Calculated properties

the reaction Co(acac)2(g) + 1/2 chd(g) → Co(s) + 9/2 C2H4(g) + 4 CO(g), acac: acetylacetonate, chd: 1,3-cyclohexadiene
functional: ωB97M-V with measured sublimation enthalpies
remark: this method missed its lab check
heat of reaction at 298 K (ΔH): 5.29 eV

the reaction Ni(acac)2(g) + 8 O2(g) → Ni(s) + 10 CO2(g) + 7 H2(g), acac: acetylacetonate
functional: ωB97M-V with measured sublimation enthalpies
remark: this method missed its lab check
heat of reaction at 298 K (ΔH): -32.20 eV

reaction 7 AlH3(N(CH3)3)(g) + 3 [CuI]3(g) → Cu9Al4(s) + 3 AlI3(g) + 7 N(CH3)3(g) + 21/2 H2(g)
functional: CCSD(T) with measured sublimation enthalpies and rev-vdW-DF2's formation energy of the solid
heat of reaction at 298 K (ΔH): -6.04 eV

reaction 2 MoOCl4(g) + 4 SiH3Cl(g) → MoSi2(s) + MoO2Cl2(g) + 2 SiCl2(g) + 3 Cl2(g) + 6 H2(g)
functional: ωB97M-V with measured sublimation enthalpies and rev-vdW-DF2's formation energy of the solid
remark: this method missed its lab check
heat of reaction at 298 K (ΔH): 5.52 eV

net deposition reaction Pt(CH3)2(CO)2 (g) + 1⁄2 CH3OH (g) -> Pt (s) + 5⁄2 CO (g) + 2 CH4 (g)
functional: ωB97M(2) with measured sublimation enthalpies
remark: the same calculation in ωB97M-V missed its lab check
heat of reaction at 298 K (ΔH): -0.83 eV

the reaction Cu(P(CH3)3)Cp(g) + 7/20 H2O(g) → Cu(s) + 19/20 CpH(g) + P(CH3)3(g) + 1/10 CO2(g) + 3/20 CO(g)
functional: ωB97M-V with measured sublimation enthalpies
remark: this method missed its lab check
heat of reaction at 298 K (ΔH): 0.00 eV

reaction Ir(acac)3(g) + 3/4 B2H6(g) → Ir(s) + 3/2 BH2OC(CH3)(CHC(CH3)(O))(g) + 3 C2H4(g) + 3/2 CO2(g), acac: acetylacetonate
functional: ωB97M(2) with measured sublimation enthalpies
remark: the same calculation in ωB97M-V missed its lab check
heat of reaction at 298 K (ΔH): -0.08 eV

reaction W((CH3)3CN)2(N(CH3)2)2(g) + 2 AlH3(N(CH3)3)(g) → W(s) + 2 AlH3(g) + 6 CH3NCH2(g) + 3 C2H6(g)
functional: ωB97M-V with measured sublimation enthalpies
remark: this method missed its lab check
heat of reaction at 298 K (ΔH): 7.10 eV